HSE run on Fe4CoAl (space group P4/mmm), (110) surface plane, film thickness 7.9 Å finished: workfunction = 4.65 eV
HSE run on CuNi3Sn2Sb (space group Cm), (010) surface plane, film thickness 9.9 Å finished: workfunction = 4.60 eV
r²SCAN run on Ga5Ge (space group Cmmm), (100) surface plane, film thickness 11.7 Å finished: workfunction = 4.32 eV
r²SCAN run on Co2GaGe2 (space group P-3m1), (0001) surface, 4.7 Å film (remark: doubtful) finished: workfunction = 4.92 eV
HSE12s run on ordered Ba0.5Ca0.5 (space group P4/nmm), (100) surface plane, film thickness 7.0 Å finished: workfunction = 2.54 eV
r²SCAN run on MgHfPtPd (space group F-43m), (110) surface plane, film thickness 4.6 Å finished: workfunction = 3.94 eV
optPBE-vdW run on Ba2Cu4Zn5 (space group C2/m), (100) surface plane, film thickness 5.1 Å finished: workfunction = 2.53 eV
r2SCAN+D3(BJ) run on 4H hexagonal Ag, (11-20) surface plane, film thickness 8.6 Å finished: workfunction = 4.11 eV [experimental value: Ag (Fm-3m): work function = 4.26 eV (flagged relatively uncertain, photoemission)]
GGA-PBEsol run on La2Mo2C3 (space group C2/m), (010) surface plane, film thickness 6.9 Å finished: workfunction = 2.91 eV
HSE run on Ti2NAs (space group R3m), (11-20) surface plane, film thickness 7.8 Å finished: workfunction = 4.25 eV
r²SCAN run on LaAuAl (space group Imm2), (100) surface plane, film thickness 9.2 Å finished: workfunction = 3.44 eV
HSE run on Mg2In7 (space group P-31m), (0001) surface plane, film thickness 14.6 Å (remark: doubtful: the k-mesh, or the interpolation on it, may be too coarse) finished: workfunction = 4.10 eV
r²SCAN run on PdSnS (space group Pca2_1), (010) surface plane, film thickness 6.1 Å finished: workfunction = 4.02 eV
GGA-PBEsol run on Si2Se, S-for-Se substitution (S_Se) in a sheet, substituted fraction x = 1/16 finished: workfunction = 4.70 eV
GGA-PBEsol run on SrInN, (100)-cut slab, thickness t ≈ 10 Å (ordered-cell indices), Ag substitution at the outermost In sites finished: workfunction = 3.09 eV
r²SCAN run on V2Pt (space group Fmmm), (001) surface plane, film thickness 11.7 Å finished: workfunction = 4.85 eV
GGA-PBEsol run on VO2(R), (100) surface plane, film thickness 11.3 Å finished: workfunction = 5.73 eV [experimental value: VO2 (P21/c): work function = 4.81 eV]
HSE run on TaNbMoP3 (space group Cm), (010) surface, 9.8 Å film finished: workfunction = 4.26 eV
GGA-PBEsol run on CsUAuSe3 (space group Cmcm), (110) surface, 12.0 Å film finished: workfunction = 3.87 eV
BEEF-vdW run on Ba2Ag3Se2S2 (space group I4/mmm), (100) surface plane, film thickness 9.5 Å finished: workfunction = 5.12 eV
AM05 run on PtCu4Ga (space group P-3m1), (10-10) surface plane, film thickness 3.6 Å finished: workfunction = 4.38 eV
HSE run on LaCuCoP2 (space group I-4m2), (100) surface, 5.9 Å film (remark: doubtful) finished: workfunction = 3.83 eV
r2SCAN+D3(BJ)+SOC run on Rh7In3 (space group C2/m), (110) surface plane, film thickness 7.7 Å finished: workfunction = 4.62 eV
HSEsol run on Sc3NiGa3Ge2 (space group P-62m), (10-10) surface plane, film thickness 22.9 Å finished: workfunction = 3.57 eV